| formula | case | theory | remark | result |
|---|---|---|---|---|
| one Re atom on free-standing pristine graphene | - | RPBE on r2SCAN+rVV10 geometries | not checked against measurements; assumes that the spin changes freely | ΔE‡ for passage through the sheet, relative to the landing site 5.35 eV |
| TiN(111), with a full layer of O in the places of the next N, and H on one O in three | C atom (in C4H8O; bonded to 3 H and C) of reacted butanal (turned into C4H9O2 (with OH from the slab, on Ti)), coverage 1.08 per nm² | r2SCAN on r2SCAN+rVV10 geometries | an idealized termination; other products may be lower; the hole is probably overscreened in this small cell | net Bader charge of the core-ionized carbon atom, core-hole charge included -1.13 e; gain in QTAIM electron population of the adsorbate due to the core hole (exaggerates the charge transfer) 0.39 |